When HfCp(NMe2)3 adsorbed on a free monolayer of MoS2, with one top S in 16 missing (0.72 intact molecules per nm²) is calculated with RPBE-D3//r2SCAN+rVV10 (remark: not checked against measurements; the gap nearly closes, so it's sensitive to the cell and method), the adsorption energy (negative if bound) is -0.94 eV.
We ran HSE06-D3//r2SCAN+rVV10 on atomic F adsorbed on amorphous SiO2 with 4.1 Si-CH3 per nm² (coverage of 0.69 nm⁻²) (remark: not checked against measurements; one small patch, and a learned potential made the glass; at best metastable, as a reacted form is lower in r2SCAN+rVV10) and found that its adsorption energy (negative if bound) is -1.34 eV and its adsorption energy (against half a free F2 molecule) is -0.57 eV.
When MoOI2(ads) on Mo5Si3(110) with Si termination is calculated with optB88-vdW//rev-vdW-DF2 (remark: the same calculation in rev-vdW-DF2 missed its lab check), the adsorption energy (negative if bound) is -4.67 eV and the formation energy (against Mo(s), HI(g), H2O(g) and H2(g)) is -4.02 eV.
When hexafluoroacetylacetone (enol) adsorbed on bare Mo(110) (0.89 intact molecules per nm²) is calculated with r2SCAN+rVV10 (remark: this method missed its lab check), the adsorption energy (negative if bound) is -3.65 eV.
We ran RPBE-D3//r2SCAN+rVV10 on XeF2 adsorbed on chlorinated monoclinic HfO2(-111), with 2.3 terminal Cl and 6.9 bridging Cl per nm² (coverage 0.76 per nm², intact) (remark: not checked against measurements; at best metastable, as a reacted form is lower in r2SCAN+rVV10) and found that its adsorption energy (negative if bound) is -0.24 eV.
We ran RPBE//rev-vdW-DF2 on Si2H6 adsorbed on Si-terminated CoSi2(111) precovered with 16.1 Si per nm² (1.12 nm² cell) (remark: the same calculation in rev-vdW-DF2 missed its lab check on clean surfaces) and found that its adsorption energy (negative if bound) is 0.24 eV and its change in adsorption energy from the clean surface (positive if weaker) is 0.05 eV.
We ran rev-vdW-DF2 on Ru(C2H5)Cp(CO)2 adsorbed on Ru(0001) precovered with 7.5 O per nm² (supercell area of 1.59 nm²) (remark: this method missed its lab check on clean surfaces; an adsorbed state may be short-lived) and found that its adsorption energy (negative if bound) is -1.79 eV and its change in adsorption energy from the clean surface (positive if weaker) is 1.02 eV.
When imidazole adsorbed on Si(100)-(2×1), with one OH and one H on each dimer, and every OH on the same side of the row (0.85 intact molecules per nm²) is calculated with r2SCAN+rVV10 (remark: not checked against measurements), the adsorption energy (negative if bound) is -0.82 eV.
We ran HSE06-D3//r2SCAN+rVV10 on Cr(CO)6 precursor or reactant on a fluorinated α-Al2O3(0001) surface with 15.3 bridging fluorine atoms per nm² (0.73 intact molecules per nm²) (remark: not checked against measurements) and found that its adsorption energy (negative if bound) is -0.46 eV.
When atomic O adsorbed on bare InAs(110) (coverage 0.64 per nm²) is calculated with HSE06-D3//r2SCAN+rVV10 (remark: the same calculation in r2SCAN+rVV10 missed its lab check; a bond of the surface opens), the adsorption energy (negative if bound) is -3.85 eV and the adsorption energy (against half a free O2 molecule) is -1.13 eV.
We ran HSE06-D3//r2SCAN+rVV10 on SiH2Cl2/β-Ga2O3(010) (clean surface) (0.73 intact molecules per nm²) (remark: not checked against measurements; the surface is metastable, as it has a lower form; at best metastable, as a reacted form is lower in r2SCAN+rVV10) and found that its adsorption energy (negative if bound) is -2.17 eV.
We ran rev-vdW-DF2 on C2H6(ads) on TiSi2(021) (C49 structure, Si termination, a < c < b) (remark: this method missed its lab check) and found that its adsorption energy (negative if bound) is -0.20 eV and its formation energy (against CH4(g) and H2(g)) is 0.51 eV.
We ran RPA+rSE@PBEsol//r2SCAN+rVV10 on HF/m-ZrO2(-111) (clean surface) (0.75 intact molecules per nm²) (remark: not checked against measurements; probably bound too strongly, as single excitations are large; at best metastable, as a reacted form is lower in r2SCAN+rVV10) and found that its adsorption energy (negative if bound) is -0.36 eV.
When NF3 adsorbed on bare anatase TiO2(101) (coverage 0.86 per nm², intact) is calculated with HSE06-D3//r2SCAN+rVV10 (remark: not checked against measurements; at best metastable, as a reacted form is lower in r2SCAN+rVV10), the adsorption energy (negative if bound) is -0.35 eV.
We ran rev-vdW-DF2//r2SCAN+rVV10 on aniline adsorbed on bare In0.5Ga0.5As(110) (0.69 intact molecules per nm²) (remark: the same calculation in r2SCAN+rVV10 missed its lab check; the alloy is an ordered stand-in) and found that its adsorption energy (negative if bound) is -1.13 eV.
We ran RPA@PBEsol//r2SCAN+rVV10 on atomic N adsorbed on bare Cu(100) (coverage 0.99 per nm²) and found that its adsorption energy (negative if bound) is -4.22 eV.
When Si(OEt)4 adsorbed on β-Si3N4(0001) with 6.0 OH and 6.0 NH per nm² (coverage 0.67 per nm², intact) is calculated with RPBE-D3//r2SCAN+rVV10 (remark: not checked against measurements; the surface is metastable, as it has a lower form), the adsorption energy (negative if bound) is -0.95 eV.
We ran r2SCAN+rVV10 on trisilylamine adsorbed on hydroxylated bixbyite Y2O3(111), with 3.1 bridging OH per nm² (0.52 intact molecules per nm²) (remark: not checked against measurements) and found that its adsorption energy (negative if bound) is -1.97 eV.